With GGA-PBEsol, we obtain for diffusion of Ni through the fcc Al lattice (remark: the same calculation in r2SCAN missed its lab check) a Ni_Al–V_Al pair migration barrier of 0.89 eV and a migration barrier of the Ni interstitial or interstitialcy of 1.00 eV.